Simulation summary

Calculations on 2H β-gallium monoselenide with PBE+D3(BJ) yield a cell parameter a of 3.777 angstrom, a cell parameter along the c axis of 15.97 angstrom, a density of 5.006 g/cm^3 and a mean NN distance of 2.467 angstrom. Experimentally, GaSe (P63/mmc) has a = 3.755 Å (β (GaS type), β assignment uncertain) and a density of 5.03 g/cm³ (hexagonal).

Calculations on Co₂FeNi₃ (P2/m) with LDA yield a cell parameter a of 4.252 angstrom, a b of 2.409 angstrom, a cell parameter along the c axis of 5.953 angstrom, a density of 9.531 g/cm^3, a mean NN distance of 2.401 angstrom and a lattice angle β of the conventional cell of 91.63 deg.